Simulation summary

| compound | space group | method | remark | ΔEf [eV/atom] |
|---|---|---|---|---|
| CrMn4O8 | C2/m | PBE+U | - | -1.99 |
| BaO6PbSn2 | Pmm2 | MACE-MPA-0 (machine-learned potential) | - | -1.93 |
| Se2Zr | P2_1/c | LAK | doubtful: it includes the strain energy of another functional's geometry | -1.35 |
| HfN3NbTa | I4mm | SCAN | doubtful: it includes the strain energy of another functional's geometry | -1.37 |